At the GW (G0W0@PBE) level, Na3P (Fm-3m) shows a calculated energy gap of 1.3 eV.